According to transition-state theory on optB88-vdW//r2SCAN+rVV10 (no better than guessing on published processes), the initial uptake of tetrakis(dimethylamido)hafnium after the inhibitor bis(dimethylamino)dimethylsilane (100 Pa; a full layer wherever it stays) on amorphous WO3 slab model of tungsten native oxide with 4.1 OH/nm² relative to an amorphous HfO2 slab with 6.7 OH/nm² (precursor at 10 Pa) (remark: r2SCAN+rVV10 missed its lab check on sticking probabilities; first steps on ideal surfaces, not a film's selectivity; one patch of a glass that a learned potential made; the limits are for a further step that takes 1 s or no time; this approach missed its lab check on selectivity; uptake on HfO2 is rough; uptake on oxidised W is rough) has a lower limit of log10 of the uptake rate on oxidised W over that on HfO2 at 150 °C of -10.1, a lower limit of log10 of the uptake rate on oxidised W over that on HfO2 at 250 °C of -7.8, a lower limit of log10 of the uptake rate on oxidised W over that on HfO2 at 350 °C of -6.3, an upper limit of log10 of the uptake rate on oxidised W over that on HfO2 at 150 °C of -3.1, an upper limit of log10 of the uptake rate on oxidised W over that on HfO2 at 250 °C of -2.1 and an upper limit of log10 of the uptake rate on oxidised W over that on HfO2 at 350 °C of -1.5.